{"formula": "Rh6NiAl5", "sg": "Cmmm", "xc": "PBEsol", "lowest optical phonon at the zone centre (negative if imaginary) [cm⁻¹]": 109.6}
{"formula": "ordered CdSe0.2Te0.8", "sg": "I-4m2", "xc": "Stillinger-Weber (force field)", "lowest optical phonon at the zone centre (negative if imaginary) [cm⁻¹]": 41.68}
{"formula": "CoNi2Zn", "sg": "I4/mmm", "xc": "MACE-MPA-0 (machine-learned potential)", "lowest optical phonon at the zone centre (negative if imaginary) [cm⁻¹]": 161.8}
{"formula": "LiRhSe2", "sg": "P-3m1", "xc": "PBEsol", "lowest optical phonon at the zone centre (negative if imaginary) [cm⁻¹]": 182.1}
{"formula": "Ag2Cu2TeO6", "sg": "C2/m", "xc": "PBEsol", "remark": "not the ground state", "lowest optical phonon at the zone centre (negative if imaginary) [cm⁻¹]": 51.81}
{"formula": "RbNaTlBi", "sg": "R3m", "xc": "PBEsol", "lowest optical phonon at the zone centre (negative if imaginary) [cm⁻¹]": 49.08}
{"formula": "PdNiSn2", "sg": "P-3m1", "xc": "PBEsol", "lowest optical phonon at the zone centre (negative if imaginary) [cm⁻¹]": 135.2}
{"formula": "MgGa5", "sg": "C2/m", "xc": "MACE-MPA-0 (machine-learned potential)", "lowest optical phonon at the zone centre (negative if imaginary) [cm⁻¹]": 52.82}